* Ir contact on Si(110) with 1 monolayers of BeTe in between: our DFT code (LDA) energy barrier for electrons 0.811 eV, work per unit area to separate the interface into two free surfaces 2.24 J m-2, Schottky barrier pinning factor (S) 0.14
* NiSi₂–Si junction (A orientation, doping density 3 × 10²⁰ cm⁻³, P fraction 1/3 in plane 0): our DFT code (PBE) energy barrier for electrons 0.0999 eV, work per unit area to separate the interface into two free surfaces 2.08 J m-2, energy depth of EF within the slab's own electronic bands 0.00 eV, base-10 logarithm of the contact resistivity to p-type material -8.57 Ω cm²
* La-first Y₃Si₅/Si interface with 1/3 Sn in plane 1 and a doping concentration of 2.5 × 10²⁰ cm⁻³: PBEsol interface lineup with HSE06 bulk band edges including spin-orbit coupling energy barrier for electrons 0.537 eV
* Ti contact on Si(110) with 1 monolayers of BeTe in between: our DFT code (PBE) energy barrier for electrons 0.731 eV, work per unit area to separate the interface into two free surfaces 1.12 J m-2, Schottky barrier pinning factor (S) 0.17
* Pt on As on 3-plane AlP on Si(110): our DFT code (LDA) energy barrier for electrons 1.19 eV, log₁₀ of the areal density of midgap states 13.20 per eV and cm², work per unit area to separate the interface into two free surfaces 1.01 J m-2
* CoSi2 on Si, type B, Ni first, doped to 1.5 × 10²⁰ cm⁻³: our DFT code (PBE) energy barrier for electrons 0.509 eV, work per unit area to separate the interface into two free surfaces 2.36 J m-2, energy depth of EF within the slab's own electronic bands 0.00 eV, common logarithm of the n-contact specific contact resistance -8.22 Ω cm², base-10 logarithm of the contact resistivity to p-type material -8.84 Ω cm²
* Rh on 2-plane MgSe on InP(110): our DFT code (PBE) energy barrier for electrons 0.743 eV, log₁₀ of the areal density of midgap states 13.00 per eV and cm², work per unit area to separate the interface into two free surfaces 0.928 J m-2
* Au on 1-plane Si on GaP(110): our DFT code (PBE) energy barrier for electrons 1.53 eV, log₁₀ of the areal density of midgap states 14.15 per eV and cm², work per unit area to separate the interface into two free surfaces 2.05 J m-2, Schottky barrier pinning factor (S) 0.047
* Sc₃Si₅ contact to 3 × 10²⁰ cm⁻³ doped Si with 1/3 monolayer of Al in atomic plane 1: VASP (PBE) energy barrier for electrons 0.270 eV, energy depth of EF within the slab's own electronic bands 0.00 eV, base-10 logarithm of the contact resistivity to p-type material -8.82 Ω cm²
* Ti–GaAs(110) junction with 1 ML of MgS inserted at the interface: our DFT code (r2SCAN) energy barrier for electrons 0.807 eV
* Zr3Si5 on Si, 1/3 Al in plane 1, doped to 2.5 × 10²⁰ cm⁻³: VASP (PBE) energy barrier for electrons 0.0814 eV, energy depth of EF within the slab's own electronic bands 0.00 eV, base-10 logarithm of the contact resistivity to p-type material -8.40 Ω cm²
* Pt/Si(1 ML)/GaP(110): our DFT code (r2SCAN) energy barrier for electrons 1.25 eV